crystal  symmetry  theory  result
CsScSe$_2$  P-3m1  PBEsol  elastic constant C13 22.20 GPa; elastic constant C33 99.95 GPa; elastic constant C44 22.33 GPa; Poisson's ratio (Hill average) 0.258; longitudinal speed of sound in a polycrystal 3.872 km/s; transverse speed of sound in a polycrystal 2.211 km/s
CaMgSe2  R3m  PBEsol  volume 23 Å³/atom